Calculations on a pair of substitutional rhodium (replacing copper) and interstitial carbon atoms in cubic Cu (Fm3̄m) (108-site supercell, pair separation 4.07 Å, 1 common host neighbor, C coordinated by 6 Cu) with r2SCAN yield a relaxation volume difference ΔΩ_rel (pair minus sum of isolated defects) of 0.1 Å3, a largest shift in position of any host atom of 0.15 Å, a Bader charge on Rh of -0.43 e, a minimum Rh-Cu distance of 2.52 Å, an off-center displacement of Rh of 0.04 Å and a Bader charge on C of -0.93 e.